DFT results

Crystal	Method	Active dopant at the surface [10¹⁹ cm⁻³]
60 nm of Ge with 2×10²⁰ cm⁻³ Ga on 1×10¹⁶ cm⁻³ As, after 0.2 s at 750 °C	r2SCAN solubilities by mass action, with pair-diffusion equations	20.0
34 nm Si with [P] = 4×10²⁰ cm⁻³ on a background of [B] = 5×10¹⁸ cm⁻³ (anneal: 1150 °C, 0.001 s, interstitial multiplier 2.3)	r2SCAN solubility by mass action in a pair-diffusion simulation	24.4
34 nm of Si with 4×10²⁰ cm⁻³ As on 5×10¹⁸ cm⁻³ B, after 0.007 s at 1250 °C with 3 times the interstitials	r2SCAN solubility by mass action in a pair-diffusion simulation	22.1
60 nm Ge layer doped with 4×10²⁰ cm⁻³ Ga on a substrate doped with 1×10¹⁷ cm⁻³ P after annealing at 800 °C for 0.03 s	VASP (PBE)	36.6